Relaxed structures from a DFT study of an O vacancy near the interface of Al-doped HfO2/SiO2 on Si(001)

They can include metastable forms and reference structures, such as a clean host or a free molecule. Learned potentials proposed many of the starting structures, and made any amorphous part.

A reaction's end (Al4H5Hf30O129Si122, charge +1), relaxed in HSE06:
290
Lattice="10.8885 0 0 0 10.8885 0 1.0586 -0.7859 38.2747" pbc="T T T"
O 3.027 2.75 0.133
Si 9.435 9.146 0.312
Si 2.005 1.515 0.43
Si 9.999 4.226 0.466
Si 6.49 0.757 0.571
Si 1.238 6.489 0.564
Si 7.281 6.893 0.557
Si 4.129 3.803 0.698
Si 4.856 9.916 0.663
Si 0.265 2.582 1.674
Si 8.35 10.749 1.689
Si 8.438 5.327 1.836
Si 2.897 5.399 1.849
Si 0.118 8.1 1.785
Si 5.723 8.095 1.835
Si 3.032 10.814 1.813
Si 5.667 2.545 1.887
Si 9.752 1.241 3.028
Si 7.055 3.959 3.147
Si 4.304 6.75 3.15
Si 1.584 9.438 3.077
Si 1.566 3.948 3.156
Si 9.726 6.724 3.221
Si 7.091 9.408 3.21
Si 4.29 1.26 3.282
Si 0.223 -0.09 4.439
Si 8.427 2.599 4.468
Si 0.222 5.33 4.511
Si 5.673 5.348 4.476
Si 2.93 8.095 4.49
Si 5.69 10.765 4.549
Si 2.92 2.639 4.565
Si 8.392 8.057 4.59
Si 1.591 6.703 5.845
Si 1.553 1.255 5.871
Si 7.054 1.267 5.855
Si 4.317 4.005 5.858
Si 9.746 3.973 5.866
Si 7.005 6.69 5.896
Si 4.293 9.423 5.885
Si 9.782 9.443 5.854
Si 2.929 -0.095 7.231
Si 8.407 -0.097 7.199
Si 0.21 2.621 7.233
Si 5.674 2.63 7.199
Si 8.382 5.329 7.234
Si 2.959 5.36 7.204
Si 0.228 8.061 7.202
Si 5.644 8.056 7.243
Si 4.312 1.277 8.573
Si 9.736 1.25 8.578
Si 1.602 3.996 8.556
Si 7.013 3.973 8.585
Si 4.287 6.697 8.597
Si 9.75 6.716 8.581
Si 1.562 9.415 8.573
Si 7.033 9.446 8.556
Si 5.687 -0.081 9.928
Si 11.078 -0.124 9.928
Si 2.944 2.636 9.93
Si 8.364 2.592 9.921
Si 5.654 5.337 9.939
Si 11.144 5.358 9.917
Si 2.918 8.066 9.924
Si 8.374 8.092 9.929
Si 1.568 1.237 11.242
Si 9.766 3.955 11.197
Si 4.295 9.431 11.231
Si 7.036 1.258 11.345
Si 4.305 3.982 11.313
Si 1.585 6.727 11.325
Si 6.995 6.739 11.268
Si 9.705 9.448 11.335
Si 8.43 5.351 12.492
Si 2.958 -0.098 12.58
Si 11.066 2.566 12.574
Si 5.592 8.088 12.636
Si 5.67 2.628 12.684
Si 2.977 5.373 12.671
Si 11.085 8.095 12.667
Si 8.353 -0.106 12.767
Si 1.56 3.95 13.855
Si 7.068 4.084 13.904
Si 9.7 6.693 13.943
Si 4.291 1.236 14
Si 1.603 9.456 13.976
Si 9.745 1.279 14.101
Si 4.307 6.718 14.111
Si 6.908 9.416 14.077
Si 7.894 7.587 15.134
Si 2.745 2.481 15.218
Si 10.895 5.082 15.155
Si 6.241 5.86 15.195
Si 0.603 0.213 15.311
Si 8.603 2.994 15.271
Si 3.044 8.26 15.398
Si 5.253 10.5 15.424
O 9.773 4.042 15.72
O 1.648 1.382 15.754
O 4.157 9.362 15.866
H 3.357 3.144 16.395
O 0.821 5.586 16.464
H 8.252 7.903 16.535
O 7.84 2.627 16.673
O 5.665 0.288 16.847
O 6.154 5.388 16.77
O 2.304 7.705 16.763
O 11.173 10.397 16.759
Si 1.2 6.758 17.481
O 9.773 1.408 17.862
O 10.73 7.549 17.86
Si 10.546 0.033 18.135
Si 8.343 2.098 18.107
O 4.059 5.068 18.226
Si 5.598 5.545 18.256
Si 5.997 0.131 18.418
O 9.538 9.772 18.646
O 7.278 1.069 18.697
O 6.402 9.498 18.739
O 1.75 6.078 18.849
O 5.691 7.05 18.812
O 8.237 7.582 18.941
Si 9.726 8.192 18.934
O 8.544 3.23 19.249
O 6.359 4.598 19.311
O 0.709 0.311 19.355
O 4.835 0.614 19.441
Si 2.965 5.169 19.393
Si 6.76 8.092 19.415
O 2.503 3.65 19.809
Si 7.563 4.066 20.208
O 10.366 8.038 20.411
O 3.589 5.85 20.726
O 8.475 5.286 20.805
Si 11.181 0.665 20.874
O 9.558 0.919 20.938
O 6.709 8.157 21.029
O 6.877 0.144 21.322
Si 2.269 3.035 21.277
Hf 4.924 0.729 21.403
O 0.986 2.047 21.352
O 6.907 3.219 21.451
Si 8.341 0.429 21.848
O 3.52 2.227 21.938
O 0.649 10.331 21.877
O 1.864 7.897 22.137
O 3.862 10.201 22.148
Si 9.029 5.702 22.246
Hf 10.811 8.509 22.212
O 1.972 4.302 22.263
Hf 2.944 6.335 22.493
Al 7.548 8.513 22.461
O 8.842 9.839 22.526
O 10.595 5.562 22.561
O 8.854 7.301 22.655
O 8.179 1.328 23.211
O 8.158 4.785 23.291
O 5.46 1.442 23.362
Hf 6.855 2.93 23.421
O 4.144 7.606 23.427
Hf 2.835 9.359 23.543
Al 0.777 4.548 23.578
O 6.914 8.935 24.054
O 0.736 8.75 24.204
O 1.857 5.823 24.255
Hf 3.794 2.062 24.397
O 5.115 3.74 24.369
O 2.56 0.374 24.547
O 10.395 3.816 24.615
Hf 8.5 -0.31 24.691
O 10.265 0.569 24.702
O 2.056 3.239 24.719
Hf 5.475 7.882 25.164
Hf 8.698 5.094 25.274
O 6.912 6.14 25.28
O 3.9 9.275 25.325
Hf 11.214 2.086 25.413
O 7.547 3.399 25.391
O 4.291 6.221 25.782
O 7.55 0.831 25.856
O 10.115 6.326 25.92
Hf 11.05 8.152 26.001
Hf 5.67 4.707 26.14
Hf 2.473 5.182 26.074
O 9.273 9.263 26.09
O 4.285 1.45 26.282
Hf 2.965 -0.186 26.627
O 1.523 1.424 26.86
O 1.566 6.791 26.949
O 6.118 8.462 26.947
O 3.868 4.007 26.961
O 1.431 9.357 27.043
O 10.056 2.256 27.134
Hf 8.049 2.233 27.165
O 0.967 4.274 27.212
O 8.652 4.646 27.387
O 6.252 3.213 27.579
O 6.121 5.848 27.885
Hf 10.425 5.65 28.005
O 10.295 7.779 28.031
Hf 8.913 9.338 28.116
O 3.764 9.1 28.172
O 7.985 0.34 28.311
Hf 4.381 2.412 28.262
O 3.119 0.752 28.518
Hf 0.9 2.568 28.488
Hf 1.977 8.011 28.606
Hf 5.572 7.678 28.661
O 3.611 6.669 28.926
O 10.374 10.23 29.056
O 2.695 3.271 29.217
Hf 7.078 4.705 29.184
O 7.712 8.267 29.27
O 5.425 0.934 29.436
O 7.909 2.805 29.462
O 10.762 4.023 29.496
O 0.912 6.428 29.623
O 5.146 3.958 29.759
O 8.976 5.794 29.776
Hf 3.858 -0.553 29.862
Hf 7.379 1.026 30.044
Hf 3.511 5.048 30.082
O 1.874 9.479 30.125
O 0.873 1.58 30.436
O 6.483 6.324 30.441
O 5.065 8.708 30.406
Al 8.081 7.145 30.712
Hf 11.035 -0.344 30.81
Hf 10.835 5.369 31.027
O 8.937 0.142 31.112
O 1.94 4.563 31.407
Al 1.459 2.821 31.602
O 3.915 6.127 31.714
O 3.808 -0.072 31.765
O 6.54 0.324 31.795
O 9.454 6.668 32.018
O 7.466 8.282 31.98
Hf 5.378 7.654 32.205
O 10.258 9.133 32.186
O 10.778 3.47 32.3
H 9.2 1.887 32.392
O 0.923 6.856 32.539
Si 5.128 0.039 32.638
O 2.656 2.331 32.731
Hf 7.945 10.06 32.742
Si 10.44 7.675 32.887
O 7.114 3.635 33.146
O 8.766 1.592 33.2
O 5.663 9.512 33.223
Hf 2.609 5.889 33.323
O 6.058 6.139 33.293
O 5.084 1.425 33.449
O 3.558 7.939 33.358
O 4.496 3.972 33.571
Si 11.272 0.636 33.822
Si 3.871 2.456 33.76
Si 6.003 4.646 33.816
Si 10.922 3.589 33.977
Si 8.146 2.839 34.133
O 1.15 4.691 34.187
O 11.318 2.094 34.524
O 9.396 3.821 34.495
O 10.171 7.95 34.474
O 3.445 -0.501 34.682
O 7.7 -0.439 34.667
Si 3.264 8.778 34.732
O 10.948 -0.436 34.986
O 1.706 8.422 35.013
O 3.451 5.871 35.088
O 3.488 2.041 35.281
O 6.471 4.589 35.34
O 7.493 2.058 35.359
Si 11.119 8.891 35.461
Si 7.113 0.535 35.832
Si 3.896 0.566 35.873
O 4.135 8.194 35.95
O 5.499 0.424 36.072
Si 3.909 6.648 36.416
Si 6.355 4.935 36.898
O 10.91 8.81 37.037
O 2.96 0.174 37.136
O 5.273 6.11 37.069
O 7.844 0.276 37.24
H 10.416 2.895 37.515
O 7.764 5.429 37.459
O 2.784 6.572 37.546
H 5.632 8.822 37.521
O 5.902 3.592 37.629
O 1.278 4.562 38.256
O 9.405 7.2 38.265
